Calculated properties

Formula & Symmetry & System & Functional & Remark & Result \\
\hline
In3Se2S2 & R3m & neutral S vacancy (site 1 of 2), 28-atom cell, from the pure elements & HSE06 & doubtful: it includes the strain energy of another functional's geometry & formation energy 1.0 eV \\
Ta5W2VC8 & Cm & neutral carbon vacancy (Vac_C) (next to 3 Ta and 3 W), 48-atom cell & r2SCAN+SOC & - & density of states within about 0.4 eV of the Fermi level 0.340 states/eV per atom \\
La2IrPd & P4/mmm & (110) surface plane, 7.6 Å film & PET-OMAD-S (machine-learned potential) & - & surface energy 0.8 J/m² \\
Ni2In3 & P-3m1 & - & optB88-vdW & - & density of states within about 0.4 eV of the Fermi level 0.345 states/eV per atom \\
BaCa2Ti3F18 & Immm & - & GGA-PBEsol & doubtful: the cell and its end members may not have kept one structure & energy of mixing from BaTiF6 and CaTiF6 in the Fm-3m structure 16.34 meV/atom \\
InAl4P2As3 & Imm2 & (100) surface plane, 8.0 Å film & r²SCAN & - & surface energy 0.8 J/m² \\
Nb2B3 & C2/c & Ga substituting for B (site 1 of 3), 1 in 30 & r²SCAN & - & substitution energy 3.3 eV \\
MnFe6Pt3Ni4 & P4mm & cobalt dopant on an iron site (Co_Fe) (site 4 of 6), 8.33% Co & r²SCAN & - & lattice constant a 2.668 Å; lattice constant c 24.68 Å; mean distance from the doped site to its 12 nearest neighbours 2.613 Å; change in volume per atom -0.450 % \\
AcCN2F & P21/m & (010) surface plane, 12.3 Å film & r²SCAN & - & computed smallest direct gap 4.126 eV \\
Sr2AuIn3 & Cm & cadmium dopant on an indium site (Cd_In) (site 3 of 3), 1 in 12 & GGA-PBEsol & - & density of states within about 0.4 eV of the Fermi level 0.476 states/eV per atom \\
Ni6In2SnSb & P-6m2 & neutral antimony antisite on the indium site (Sb_In), 30-atom cell & AM05 & - & density of states within about 0.4 eV of the Fermi level 0.603 states/eV per atom \\
NbRh & - & slab cut parallel to the (101) plane, about 11 Å thick & r²SCAN & - & work function 4.3 eV \\
Mn12AlGa3 & Im-3m & - & GGA-PBEsol & - & volume 12 Å³ per atom \\
LiO2Cl & P42/ncm & ultrathin sheet, 3 layers & HSE06+D3 & - & computed band gap 4.6 eV \\
Mo6Ni7 & R-3m & (10-11) surface, 12.1 Å film & GGA-PBEsol & - & surface energy 3.1 J/m² \\
Mo2PtPd6 & C2/m & - & r2SCAN-L & - & computed band gap 0.0 eV \\